Calculated properties

formula; symmetry; functional; atomic volume [A^3/atom]
ordered ZnTe0.25S0.75; P6_3mc; PET-OMat-S (machine-learned potential); 22.4